PBEsol + Boltzmann transport with a constant mean free path run on HfSb [Cmcm], structure optimized with r2SCAN, axes chosen so that c > b > a (remark: not checked against measurements) finished: transverse orbital magnetoresistance ratio averaged over three axes for field times mean free path of 100 T nm = 1.3 %, transverse orbital magnetoresistance ratio averaged over three axes for field times mean free path of 1000 T nm = 36 %, longitudinal Lorentz-force magnetoresistance Δρ/ρ0 (three-axis mean, B × mean free path = 100 T nm) = 0.39 %, longitudinal Lorentz-force magnetoresistance Δρ/ρ0 (three-axis mean, B × mean free path = 1000 T nm) = 9.3 %
PBE0-D3(BJ)//ωB97X-D3(BJ) run on gas-phase EI fragmentation pathway PCl2 + e⁻ → PCl + Cl⁺ + 2e⁻ (remark: not checked against measurements) finished: reaction threshold energy from thermochemistry at 0 K = 16.34 eV
DFT (r2SCAN) run on low-density amorphous InGaZnO4 (4.75 g/cm³), O atom (bonded to 1 In and 2 Ga; 3.91 Å from the defect) at an O vacancy holding one H (charge -1; as H on metal; the missing O was bonded to 1 In and 3 Zn; nearest metals Zn at 1.7 Å, In at 2.0 Å, Zn at 2.3 Å, Zn at 3.1 Å and Zn at 3.2 Å) (remark: not checked against measurements; a learned potential made the glass; it may ionize in a larger cell; metals trap two of the electrons, and in HSE06 such forms are almost never as stable as charge +1; without the cell's charged background, about 0.2 eV higher per unit of positive charge; with the core hole its sign may differ) finished: initial-state contribution to the O 1s binding energy shift from the average over O atoms in the defect-free film = -0.14 eV, change in the atom's initial-state O 1s binding energy on introducing the defect = -0.30 eV
ωB97X-D3(BJ) run on gaseous BCl2(O2CH)⁻, doublet, anion of: dichloro(formato)borane finished: Hirshfeld charge of the boron atom = 0.14 e, Hirshfeld charge on each Cl atom = -0.26 e, Hirshfeld charge on the formato ligand = -0.61 e, Hirshfeld spin population on the B atom = 0.03, Hirshfeld atomic spin population of each Cl = 0.00, Hirshfeld spin population on the formato ligand = 0.95
transition-state theory on rev-vdW-DF2//r²SCAN+rVV10 run on non-crystalline TiO2 with 4.1 surface OH groups per square nanometer, reaction Ru(tmm)(CO)3 → Ru(tmm)(CO)2* + CO (Ru(tmm)(CO)3 = tricarbonyl(trimethylenemethane)ruthenium) at a full inhibitor layer of pyridine (bound by pyridine + H* → C5H6N*; 1.4 per nm²), less one molecule per cell,, supercell area 1.46 nm², p_gas = 10 Pa (remark: not checked against measurements; an unconfirmed saddle; one patch of a glass that a learned potential made; with estimated vibrations) finished: log10 of the net rate per site in s⁻¹ at 150 °C, ignoring competing reactions = -15.6, log10 of the net rate per site in s⁻¹ at 250 °C, ignoring competing reactions = -12.8, log10 of the net rate per site in s⁻¹ at 350 °C, ignoring competing reactions = -10.9
r²SCAN+rVV10 run on clean Mo(110) surface, H2 adsorbed on a full inhibitor layer of aniline (bound by aniline → C6H6N* + ½ H2; 2.6 per nm²), A = 1.54 nm² per cell finished: change in surface dipole moment per simulation cell upon adsorption (positive when its positive end faces outward) = -0.01 e Å, work-function shift on adsorption = 0.00 eV, zero-point energy (ZPE) contribution to the adsorption energy = 0.04 eV, adsorption entropy ΔS_ads at 250 °C and 1 bar, harmonic approximation = -63 J/(mol K)
PBEsol ΔSCF on r²SCAN+rVV10 geometries run on bare TiN(100), surface Ti atom (bonded to 5 N, and to O of the adsorbate; 0.5 Å above the adsorbate-free surface's top heavy atom; one of 3 alike) beside reacted O3 (split into 3 × O (on Ti)), coverage 0.86 per nm² (remark: its lab check passed, but had no case like this; its calibration, in a metal, may not carry over; other products may be lower) finished: BE(Ti 2p3/2) relative to the Fermi edge with single-line experimental calibration = 454.76 eV
transition-state theory on ωB97M-V//r²SCAN+rVV10 run on amorphous SiO2 with 4.1 OH per nm², reaction O-SiCl3* + H2O → O-SiCl2(OH)* + HCl (co-reactant's ligand exchange; following O-H* + SiCl4 → O-SiCl3* + HCl; the grafted Si is bonded to one O of the surface), 1.45 nm² cell (remark: r2SCAN+rVV10 missed its lab check on barriers; a higher saddle may lie on the way; one patch of a glass that a learned potential made) finished: lg(r/s⁻¹) per free surface site, gas → TS, 1 Torr, 100 °C = -3.6, lg(r/s⁻¹) per free surface site, gas → TS, 1 Torr, 200 °C = -2.7, lg(r/s⁻¹) per free surface site, gas → TS, 1 Torr, 300 °C = -2.1, lg(r/s⁻¹) per free surface site, gas → TS, 1 Torr, 400 °C = -1.7, lg(k/s⁻¹), adsorbed state → TS, at 100 °C = 0.0, lg(k/s⁻¹), adsorbed state → TS, at 200 °C = 2.1
RPBE on PBEsol geometries run on Cu [Fm-3m], interstitial C at the 1/2⟨110⟩ edge dislocation, Burgers vector 1/2⟨110⟩, line along ⟨112⟩, glide plane (111), one defect per 8.7 Å of line (remark: the same calculation in r2SCAN missed its lab check) finished: defect–dislocation binding energy, positive for attraction = 0.31 eV
r²SCAN + a Boltzmann size-effect model run on Li2PdGa [F-43m], (110) surface orientation, in-plane transport direction orthogonal to [1-10], no grain boundaries, purely diffuse surface scattering (remark: not checked against measurements; its bulk resistivity comes from a calculation that missed its lab check) finished: film resistivity ρ at t = 5 nm, T = 295 K = 16.4 uOhm cm, film resistivity ρ at t = 10 nm, T = 295 K = 12.7 uOhm cm, film resistivity ρ at t = 20 nm, T = 295 K = 10.7 uOhm cm
r²SCAN+rVV10 run on initially bare (110)-oriented rutile SnO2 after replacement of 2.3 × 10¹⁴ O atoms/cm² with 2 Cl per atom removed, reaction O(surface) + 2 HCl(g) → 2 Cl(surface) + H2O(g), surface area of 1.29 nm² per cell (remark: not checked against measurements; sensitive to the slab's thickness) finished: mean differential reaction energy over the range from zero to this coverage = -2.29 eV, incremental reaction energy, averaged from 1.6 per nm² up to this coverage = -2.15 eV
DFT (r2SCAN) run on S_Si substitution at the Σ11 (113)[1-10] STGB in CaF2-type CoSi2, areal solute density 1.07 atoms/nm² (remark: not checked against measurements) finished: lowest segregation energy relative to the same kind of site in bulk CoSi2 (negative if bound) = -0.36 eV
r²SCAN+rVV10//rev-vdW-DF2 run on CH3Br on Si-terminated hexagonal MoSi2(10-11) (remark: the same calculation in rev-vdW-DF2 missed its lab check) finished: adsorption energy E_ads (negative = bound) = -0.43 eV, E_f [CH4(g)/HBr(g)/H2(g) reference] = 0.42 eV
r²SCAN on r²SCAN+rVV10 geometries run on H–Si(110) (one Si–H bond per top-layer atom), surface Si atom (bonded to 3 Si, and to Si of the adsorbate; 0.2 Å above the adsorbate-free surface's top heavy atom) beside the adsorbed product of the step Si-H* + SiMe3(NMe2) → Si-SiMe3* + HNMe2, adsorption density 0.80 nm⁻² (remark: the product may have lower forms) finished: net Bader charge of the silicon atom in the ground state = -0.16 e, Si Bader charge (core-hole state, incl. hole charge) = -1.51 e
ωB97X-D3(BJ) run on gaseous Li(MeCp)⁺, doublet, cation of: (methylcyclopentadienyl)lithium finished: minimum Li–C distance between central atom and ligand = 2.254 Å, longest Li–C distance from the central atom to a ligand = 2.302 Å
PBEsol + transition-state theory with r²SCAN vibrations run on Ni adatom on Ni/Si-terminated fluorite NiSi2(331), unreconstructed surface, lowest-energy termination (remark: the same calculation in r2SCAN missed its lab check on pure metals' adatoms; a lower path may exist; this ideal face wouldn't be stable in equilibrium) finished: decimal logarithm of the defect diffusivity in cm²/s for surface migration along [-110] at 300 °C = -16.8
PBEsol ΔSCF on r²SCAN+rVV10 geometries run on Ru(0001) with one hcp-bound O atom per four top-layer Ru atoms (2×2 periodicity), Si atom (in Br2Si; bonded to 2 Br, and to O and Ru of the surface) of reacted SiBr4 (split into Br2Si (on O and Ru) and 2 × Br (on Ru)), adsorption density 0.99 nm⁻² (remark: not checked against measurements; other products may be lower) finished: EB(Si 2p3/2) + Φ(adsorbate-free surface) − EB(Si 2p3/2 of Si bonded to 4 Br in gas-phase SiBr4) = -3.70 eV
DFT (r2SCAN) run on amorphous In-Zn oxide (In:Zn = 1:2), O atom (bonded to 1 In and 3 Zn; 2.52 Å from the defect) at an O vacancy holding two H (charge 0; as two H on metals; the missing O was bonded to 2 In and 2 Zn; nearest metals Zn at 1.9 Å, In at 2.1 Å, In at 2.2 Å, Zn at 3.0 Å and Zn at 3.3 Å) (remark: not checked against measurements; a learned potential made the glass; with the core hole its sign may differ) finished: initial-state contribution to the O 1s binding energy shift from the average over O atoms in the defect-free film = 0.02 eV, change in the atom's initial-state O 1s binding energy on introducing the defect = 0.20 eV
DFT (r2SCAN) run on amorphous In-Zn oxide (In:Zn = 2:1), O atom (bonded to 2 In and 1 Zn; 3.34 Å from the defect) at an O vacancy holding two H (charge +2; as one H on metal and a hydroxyl; the missing O was bonded to 4 In; nearest metals In at 2.1 Å, In at 2.2 Å, In at 2.7 Å, In at 3.1 Å and In at 3.5 Å) (remark: such values missed their lab check; a learned potential made the glass) finished: electric quadrupole coupling constant C_Q of the O-17 nucleus = 5.14 MHz, asymmetry parameter η of the electric field gradient tensor = 0.02
transition-state theory on HSE06-D3(BJ)//r²SCAN+rVV10 run on non-crystalline Al2O3 with 7.2 surface OH groups per square nanometer, reaction O-H* + MoF6 → O-MoF5* + HF at a full inhibitor layer of acetic acid (bound by AcOH + OH* → C2H3O2* + H2O; 5.4 per nm²), less one molecule per cell,, supercell area 1.11 nm², p_gas = 10 Pa (remark: not checked against measurements; one patch of a glass that a learned potential made; the reference layer relaxed to a lower form; the slab has a lower form; with estimated vibrations) finished: log10 of the net rate per site in s⁻¹ at 250 °C, ignoring competing reactions = -15.0, log10 of the net rate per site in s⁻¹ at 400 °C, ignoring competing reactions = -11.9, log10 of the net rate per site in s⁻¹ at 550 °C, ignoring competing reactions = -9.9
ωB97M-V//ωB97X-D3(BJ) run on the gas-phase dissociation RuBr(CO)3⁺ → RuBr(CO)2⁺ + CO (remark: not checked against measurements) finished: energy change on dissociation at 0 K = 1.77 eV
harmonic transition-state theory on rev-vdW-DF2 run on surface reaction SiN(ads) → N(ads) + Si(ads) on Al/Ni-terminated NiAl(110) (remark: this method missed its lab check on barriers) finished: lg(k_fwd/s⁻¹) at 200 °C = 2.3, lg(k_fwd/s⁻¹) at 300 °C = 4.2, lg(k_fwd/s⁻¹) at 400 °C = 5.5, log₁₀(k_−1/s⁻¹), reverse step, per site with θ = 1 for each reacting adsorbate, T = 300 °C = 7.6
DFT (PBEsol) run on BaZnGe [P63/mmc], r²SCAN geometry finished: mean Fermi velocity vF = 4.63 ×10⁵ m/s
r²SCAN+rVV10//rev-vdW-DF2 run on reaction Al(dmap)* → Al* + dmap* on Al-terminated θ-CuAl2(001), dmap: 1-dimethylamino-2-propoxide (remark: the same calculation in rev-vdW-DF2 missed its lab check; DFT didn't follow the whole path) finished: intrinsic activation energy of the surface step, from the adsorbed reactant = 1.08 eV
B2GP-PLYP-D3(BJ)//ωB97X-D3(BJ) run on gas-phase EI fragmentation pathway PH2 + e⁻ → PH + H⁺ + 2e⁻ (remark: not checked against measurements) finished: reaction threshold energy from thermochemistry at 0 K = 16.77 eV
r²SCAN (VASP) run on Ag [Fm-3m], Se on Ag's site at the coherent twin boundary on (111), relative to its site in the bulk (remark: not checked against measurements) finished: E_seg (hexagonal stacking, 0.0 Å from the fault midplane) = -0.026 eV, site energy at 2.4 Å from the fault center (cubic stacking) = -0.025 eV, site energy at 4.8 Å from the fault center (cubic stacking) = -0.001 eV
DD-r²SCAN run on cubic Y2O3 [Ia-3], Cu on Y's site, in its lowest form at each charge (remark: not checked against measurements) finished: minimum principal component of the elastic dipole tensor, charge state -2, Fermi level at the valence band maximum (positive for expansion) = 1.8 eV, second-largest principal value of the elastic dipole tensor Pij at q = -2 with the Fermi level at the valence band edge (positive sign for expansion) = 4.6 eV, maximum eigenvalue of the elastic dipole tensor Pij for q = -2 and EF = E_VBM (positive = expansive) = 7.9 eV
ωB97M-V//ωB97X-D3(BJ) run on gaseous BrO2, name: bromine dioxide (remark: spin-contaminated) finished: change in cation energy upon geometry optimization from the neutral structure = -0.01 eV
r²SCAN-D4//ωB97X-D3(BJ) run on the gas-phase dissociative electron attachment e⁻ + TaHCl → TaH + Cl⁻ (remark: not checked against measurements; includes a large, rough spin-orbit shift; a ground state's spin is unsure) finished: reaction threshold energy from thermochemistry at 0 K = 1.41 eV
PBEsol on r²SCAN+rVV10 geometries run on a free-standing (001) film of 6 cation layers cut from polar orthorhombic (Pca21) Hf0.5Zr0.5O2, polar axis c, Hf and Zr in alternate planes, with 1 × (O replaced by 2 Cl) on each face per 26 Å² cell, faces named by its polarization as cut (remark: not checked against measurements) finished: energy of the parent bulk crystal relative to the bulk monoclinic (P21/c) phase = 55.8 meV per cation
RPBE on r²SCAN+rVV10 geometries run on polar tetragonal (P4mm) BaTiO3(001) slab between the (001) faces of two short-circuited chromium electrodes, 16 cation planes thick, ending in TiO2 below and BaO above, bcc Cr strained to fit the film, single domain, polarized away from the top interface (remark: the same calculation in HSE06 missed its lab check; an interface reacted; carriers spilled into the film in r2SCAN+rVV10, so barriers and fields reflect a pinned band edge, not the interface) finished: n-type Schottky barrier with polarisation pointing away from the interface = -0.45 eV, electron SBH at the interface on the head side of the polarization vector = -0.01 eV, Φp (P pointing away from the interface) = 2.36 eV, hole Schottky barrier height with polarization pointing toward the interface = 1.92 eV
DFT (r2SCAN) run on in-plane diffusion of C in the Σ = 7 (321)[-111] symmetric tilt grain boundary of Rh (fcc) (remark: this method missed its lab check) finished: segregation energy from the energetically most favorable site in bulk rhodium (negative if exothermic) = -0.45 eV